DFT results

cubic RbCl(100)/monoclinic TaON(11-1) junction
functional: r2SCAN+rVV10 with HSE06 band edges
ΔEv (film relative to the substrate): -1.13 eV
ΔEc (film relative to the substrate): 2.08 eV

tetragonal BaHI(001)/tetragonal Ba2HfS4(001) stack
functional: r2SCAN+rVV10
work of separation W_sep: 0.469 J m-2
minimum atom–atom distance between film and substrate: 3.32 Å
interfacial dipole: 0.666 eV

Pm-3m CoGa(110) on F-43m NbFeSb(110), fit 2
functional: r2SCAN+rVV10 with HSE06 band edges
remark: this method failed a lab check: a barrier's change between two metals on one substrate
barrier height ΦBn: 0.457 eV
barrier height ΦBp: 0.799 eV

hexagonal Ti2GaC(0001)/hexagonal BeO(0001)A stack
functional: r2SCAN+rVV10
remark: this method failed a lab check: work of separation
work of separation W_sep: 3.26 J m-2

vertical CH/WS2 heterostructure of monolayers
functional: r2SCAN+rVV10 with HSE06 band edges
ΔEc (top layer relative to the bottom layer): 2.74 eV

fcc Au(111)/monoclinic PbTi3O7(001) stack
functional: r2SCAN+rVV10
minimum atom–atom distance between film and substrate: 2.35 Å
interfacial dipole: 1.14 eV

trigonal Rh7Ir2 (space group #162)
functional: r2SCAN
mean atomic volume: 14 Å3/atom

MnNi7 (space group Fm-3m)
functional: r2SCAN+rVV10
work of adhesion Wad on MgO(001) (r2SCAN+rVV10): 1.36 J m-2

tetragonal Mo5Ge3(110)/hexagonal Re(0001) stack
functional: r2SCAN+rVV10
work of separation W_sep: 4.86 J m-2
minimum atom–atom distance between film and substrate: 2.59 Å
contact potential difference: -0.444 eV

Pm-3m Rb3AuO(100) on I41/amd TiO2(112)
functional: r2SCAN+rVV10
work of separation W_sep: 1.59 J m-2
minimum atom–atom distance between film and substrate: 1.71 Å
interfacial dipole: -3.16 eV

trigonal Se(10-10)/trigonal SiO2(10-10) stack
functional: r2SCAN+rVV10
work of separation W_sep: 0.470 J m-2
minimum atom–atom distance between film and substrate: 1.93 Å
interfacial dipole: -1.66 eV

body-centered tetragonal In(110)/cubic LaP(100) stack
functional: r2SCAN+rVV10
remark: this method failed a lab check: work of separation
work of separation W_sep: 1.01 J m-2